First-principles data

formula & system & theory & remark & ⁶⁷Zn quadrupolar coupling constant C_Q [MHz] \\
\hline
melt-quenched amorphous InGaZnO4 (quench rate 270 K/ps) & Zn atom (bonded to 4 O; 2.45 Å from the defect) at an O vacancy holding one H (charge +1; as H on metal; the missing O was bonded to 1 In, 1 Ga and 2 Zn; nearest metals Ga at 1.9 Å, In at 2.2 Å, Zn at 2.3 Å, Zn at 2.5 Å and Zn at 3.6 Å) & LAK on r²SCAN geometries & such values missed their lab check; a learned potential made the glass; includes a lasting rearrangement of the glass; the sign means little, as η is near 1 & 21.4 \\